DFT results

We ran r2SCAN+rVV10 on monoclinic Sr₅Nb₂O₁₀ in Pc, monoclinic and found that its rigidity modulus is 52 GPa and its Young's modulus (Y) is 134 GPa.
When trigonal CsTa(PO₄)₂ in P3̄, trigonal is calculated with r2SCAN+rVV10, the rigidity modulus is 26 GPa and the Young's modulus (Y) is 58 GPa.
When orthorhombic bismuth sesquioxide (Bi₂O₃) in Cmcm, orthorhombic (NSP calculation) is calculated with r²SCAN, the mass density is 8.63 g/cm^3 and the cohesive energy is 3.87 eV atom⁻¹. Experimentally, Bi2O3 (P21/c) has a cohesive energy of 1735.6 kJ/mol, or 3.5977 eV per atom (298 K, standard enthalpy of atomisation). Experimentally, Bi2O3 (α (bismite), P21/c) has a density of 9.371 g/cm³ (298 K, X-ray density).
When rhombohedral barium metaborate (BaB₂O₄) in R3̄, rhombohedral is calculated with r2SCAN+rVV10, the formation enthalpy is -2.92 eV atom⁻¹.
We ran HSE on monoclinic divanadium pentoxide (V₂O₅) in C2/m, monoclinic and found that its magnetic moment is 0.00 μ_B/atom.
We ran r2SCAN, for its lowest face on CsTb7Ni4Cu12Si14Sb2 in P4/mmm and found that its surface energy is 0.27 J/m^2.
When chalcopyrite cadmium tin diphosphide in I4̄2d, tetragonal is calculated with r2SCAN+rVV10, the magnetic moment is 0.00 μ_B/atom.
We ran r²SCAN on the tetragonal TaW₂Pd (212) surface in P4₂/mmc, tetragonal and found that its surface energy γ is 2.72 J/m^2.
When tetragonal K₂Ba₃Zr₂Nb₁₄O₂₃F₂ in I4/mmm, tetragonal is calculated with r²SCAN, the volume is 13.7 Å^3/atom.
We ran r²SCAN on tetragonal Ni₅AlSi in P4/mmm, tetragonal and found that its B_0 is 196 GPa.
When tetragonal MnRh₅Al₂ in P4/mmm, tetragonal is calculated with r²SCAN, the mass density is 9.49 g/cm^3, the energy above the convex hull of competing phases is 111 meV/atom, the cohesive energy is 5.32 eV atom⁻¹ and the N(E_F) is 0.81 per eV per atom.
We ran r2SCAN+rVV10 on the (0001) surface of AlSe in P63/mmc and found that its depth of the valence band maximum below the vacuum level in semilocal DFT is 5.35 eV and its electron affinity (semilocal DFT) is 4.09 eV.
We ran r²SCAN on tetragonal Ca₁₅Tc(O₂)₁₆ in I4/mmm, tetragonal and found that its formation enthalpy is -1.92 eV atom⁻¹.
When orthorhombic La₂AcS₄ in Cmcm, orthorhombic is calculated with GGA-PBEsol, the volume is 26.9 Å^3/atom.
We ran r2SCAN+rVV10 on trigonal La₂RuIr₃ in P3̄m1, trigonal and found that its formation enthalpy is -0.60 eV atom⁻¹.
We ran HSEsol on hexagonal KBa₁₆Ag₁₅Sb₁₅P in P6̄m2, hexagonal and found that its mass density is 6.44 g/cm^3 and its energy above the convex hull of competing phases is 37 meV/atom.